Task: estimate the r2SCAN on HSE06 geometries result for a La substitutional on Hf adjacent to a La substitutional on Hf in zircon-type HfSiO4 (charge 0, spin 1, about C1 symmetry, nucleus: La with 8 O at 2.27 to 2.52 Å, part of the defect, 6.05 Å from the atom with the most spin) (remark: the defect's images may have set the spin's place).
Answer: net spin on the atom (in its Voronoi cell) 0.016 electrons

Task: estimate the r2SCAN+rVV10 result for the band of the antisymmetric deformation of CH3 bonded to C (the higher in wavenumber of 2 such; one mode per cell) at the reacting site before the step Et* + H* → C2H6 (earlier: C2H6 dissociates at a bond to H) on bare Rh(111) (1.0 nm² cell) (remark: such values missed their lab check in r2SCAN+rVV10).
Answer: harmonic wavenumber 1462 cm-1 and harmonic wavenumber with D in place of H 1046 cm-1

Task: estimate the r2SCAN ΔSCF on r2SCAN+rVV10 geometries result for a Mo atom (bonded to 6 C) of intact adsorbed Mo(CO)6 on bare, unpassivated (001) surface of the monoclinic polymorph of HfO2 (coverage 0.95 × 10¹⁴ cm⁻²) (remark: its lab check passed, but had no case like this; the surface is metastable, as it has a lower form; its calibration, in a metal, may not carry over; a bond of the surface opens; less sure for a transition metal in a compound).
Answer: core-level Mo 3d5/2 binding energy (from the vacuum level of the adsorbate-free surface, calibrated to one measured line) 233.37 eV

Task: estimate the PBEsol result for diffusion of the Ti vacancy along the (113) twin boundary in C54 TiSi2 (a < b < c) (remark: not checked against measurements).
Answer: segregation energy from the same defect in bulk TiSi2 (negative if bound) -1.62 eV